Crystal	Case	Functional	Remark	Infrared intensity per cell for polarization perpendicular to the surface [km/mol]
Si(001)-2×1 surface without adsorbates	band of the symmetric Si-Cl stretch of Cl bonded to Si (one mode per cell) at the reacting site after the step SiH2Cl2(g) → SiHCl2* + H* (at the two atoms of one dimer (bare Ge and bare Ge)), 2.4 nm² surface cell	rev-vdW-DF2	not checked against measurements; the product may have lower forms	39
OH-terminated amorphous SiO$_2$ (4.1 OH nm⁻²)	band of the bend of OH bonded to Si (mixed with the Si-O stretch of OH bonded to Si; motion of the slab's own bonds; the 4th highest in wavenumber of 4 such; one mode per cell) at the reacting site before the step O-H* + SiMe2(NMe2)2 → O-SiMe(NMe2)2* + CH4, 1.5 nm² surface cell	r²SCAN+rVV10	not checked against measurements; one small patch, and a learned potential made the glass; less sure, as it couples to atoms that were held	14